Crystal & Space group & Case & Method & Hole effective mass (harmonic mean over directions) [m₀] \\
\hline
AlAs$_3$GaIn & Pm & SL with (m, n) = (1, 1) & revPBE & 0.099 \\